Simulation summary

We ran r²SCAN on Al2Pd4Ba3 in #12 (remark: metallic, and in good metals electrons carry most of the heat) and found that its B/G is 2.81, its longitudinal speed of sound is 3.23 km/s, its transverse elastic wave velocity v_t is 1.59 km/s, its mean sound speed is 1.78 km/s, its Θ_D is 179 K and its minimum lattice thermal conductivity is 0.41 W/m-K.
When Fe2ICl6 in #15 is calculated with r2SCAN+U+rVV10, the volume is 30.9 Å³/atom.
We ran r2SCAN+rVV10 on CoGd6Cl10 in #2 and found that its highest spin moment in any atom-centred sphere is 7.02 μ_B.
When Sr2CoZnN in P4/mmm is calculated with r²SCAN, the number of 3d electrons per cobalt atom in filled states is 7.7, the occupied Co 3d band center relative to the Fermi level is -2.33 eV, the number of 3d electrons per zinc atom in filled states is 10, the occupied Zn 3d band center relative to the Fermi level is -7.49 eV, the number of 2p electrons per nitrogen atom in filled states is 4.5 and the occupied N 2p band center relative to the Fermi level is -4.08 eV.
We ran r²SCAN on Ca3Al2Sn2 in Immm and found that its computed energy band gap is 0.00 eV.
We ran r²SCAN on ZnPdMg6Ba2 in #225 and found that its Ba-site V_zz is 0.00 ×10²¹ V/m², its Mg-site V_zz is -2.86 ×10²¹ V/m², its asymmetry parameter of the electric field gradient at Mg is 0.00, its Mg NQCC (absolute value) is 13.7 MHz, its position of the highest-frequency peak in the magnesium NQR spectrum is 4.12 MHz and its Pd-site V_zz is 0.00 ×10²¹ V/m².
We ran r2SCAN+rVV10 on C8H14N4OS in #2 and found that its dE_g/dP is -36.4 meV/GPa, its computed dE_g/d ln V is 0.42 eV, its computed a_V (lowest direct gap) is 0.39 eV and its inverse volume compressibility is 11.5 GPa.
When AcCdSbO in P4/nmm is calculated with r²SCAN, the VB1–VB2 splitting is 0.00 eV.
When Sr2Rh2Al3 in C2/m is calculated with r²SCAN, the elastic tensor component C11 is 92.9 GPa, the elastic tensor component C12 is 40.6 GPa, the elastic tensor component C13 is 38.1 GPa, the elastic tensor component C22 is 125 GPa, the elastic tensor component C23 is 74.7 GPa and the elastic tensor component C33 is 126 GPa.
We ran r²SCAN on cubic HfBaS3 and found that its bandgap (r2SCAN, SOC not included) is 1.00 eV.
When AlNiAgF6 in #163 is calculated with r2SCAN+U, the m* of holes parallel to the (001) plane is 9.6 m_e and the hole effective mass along the c axis is 4.9 m_e.
When Ag4MgLa in #216 is calculated with r²SCAN, the elastic tensor component C11 is 106 GPa, the elastic tensor component C12 is 61.8 GPa and the elastic tensor component C44 is 34.4 GPa.
When FeCr4 in #12 is calculated with r²SCAN, the volume is 12.4 Å³/atom.
When Mg8RhIn2 in Immm is calculated with r²SCAN, the average atomic basin volume of magnesium from Bader analysis is 8.2 Å³, the average atomic basin volume of rhodium from Bader analysis is 61.2 Å³ and the average atomic basin volume of indium from Bader analysis is 52.8 Å³.
We ran r²SCAN on OsRuTe4 in #10 and found that its E above hull is 0.0 meV per atom, its cohesion energy is 4.19 eV per atom, its volumetric mass density is 9.57 g/cm3 and its ΔH_f (incl. SOC) is -0.259 eV per atom.
We ran r2SCAN+U on MoNbPaO6 in #163 and found that its ΔH_f is -2.90 eV per atom.